LaPt2Si in Cmcm
functional: r²SCAN
hyperbolic spectral bandwidth Δ(ħω): 0.00 eV
interband ε_2 averaged over 800–2500 nm: 26

tetragonal Mn2Co in I4/mmm
functional: r²SCAN
calculated electronic band gap: 0.00 eV

trigonal Hf3InCN in P-3m1
functional: r²SCAN
DOS(E_F): 0.30 per eV per atom

La6CoIrSn2 in C2/m
functional: r²SCAN
unscreened plasma energy of the conduction electrons: 3.00 eV
lowest unscreened intraband plasma energy over electric-field directions: 2.37 eV
lowest bulk plasmon energy: 11.15 eV
solar absorptance of an opaque sample: 48 %
visible light transmission (VLT) through a 10 nm film: 23 %
hyperbolic spectral bandwidth Δ(ħω): 0.00 eV